DFT results

Lu2Ni2Pb (No. 141) by r2SCAN+rVV10 => net magnetic moment μ 0.00 μB per atom
Rb3Au3Sb2 (No. 166) by r²SCAN => ε_inf 8.06
ordered GaSe0.5S0.5 (No. 156) by r2SCAN+D4 => mean atomic volume 23.2 A^3/atom
NaLaRhH6 (No. 47) by r2SCAN+rVV10 => formation energy from the elements -0.51 eV per atom
Ba2NF (P-3m1) by r2SCAN+rVV10 => density 5.87 g/cc, cohesive energy E_c 4.56 eV per atom
ThMn2Ge2 (No. 139) by r²SCAN => formation energy from the elements -0.60 eV per atom
LaPS (No. 62) by HSE06 => theoretical smallest valence-to-conduction band separation at the same k-point 1.30 eV
LaGe5 (No. 71) by r²SCAN => mean atomic volume 21.2 A^3/atom
Heusler LuCu2In (No. 225), compare: mixture by PBEsol => band gap calculated with the PBEsol functional 0.00 eV
CsCuCl2 (No. 63) by r2SCAN+rVV10, averaged at 300 K => average hole effective mass 3.89 m_0
Na2MgSnS4 (No. 82) by r2SCAN+rVV10 => density 2.65 g/cc, E_compound − E_competing phases 57 meV per atom, cohesive energy E_c 3.64 eV per atom
Ba2CdWO6 (No. 148) by HSE06 => mean atomic volume 14.6 A^3/atom
Hf2TcIr (No. 225) by r²SCAN => phonon-limited resistivity at 300 K along the most conductive direction (r2SCAN) 7.08 μΩ-cm, maximum-to-minimum directional resistivity ratio from the r²SCAN functional 1, phonon-limited resistivity at 77 K from the Ziman formula (r2SCAN) 1.00 μΩ-cm, phonon-limited (1/ρ)(dρ/dT) at T = 300 K from r2SCAN 0.367 % per K, electron transport lifetime τ_tr at 300 K (Drude model, r2SCAN) 60.4 fs, r2SCAN plasma frequency 3.38 eV
SrPtBi (No. 187) by r2SCAN+rVV10 => width of the energy window where the principal components of Re ε differ in sign 0.00 eV, metric chroma (C*) 10, CIE 1976 lightness (L*) 67, a* -1, CIELAB b* -10, smallest eigenvalue of the plasma frequency tensor 4.14 eV
LiSb3O8 (No. 14) by r²SCAN => formation energy from the elements -1.66 eV per atom
CaMg2Cd2 (No. 127) by r²SCAN => formation energy from the elements -0.14 eV per atom